| Crystal | Case | Functional | Remark | Minimum Si–Ni bond length [Å] | Length of the longest silicon–nickel bond [Å] | d(Si–Si) [Å] | Si(surface)-Cl(adsorbate) bond distance [Å] |
|---|---|---|---|---|---|---|---|
| NiSi(010) (clean surface, Pnma indexing, b = shortest axis) | surface Si atom (bonded to 4 Ni and Si, and to Cl of the adsorbate; 0.1 Å above the adsorbate-free surface's top heavy atom; one of 2 alike) beside reacted Cl2 (split into 2 × Cl (on Si)), surface coverage 0.89 nm⁻² | r2SCAN+rVV10 | the thin slab distorts; the surface is metastable, as it has a lower form; other products may be lower | 2.26 | 2.44 | 2.48 | 2.09 |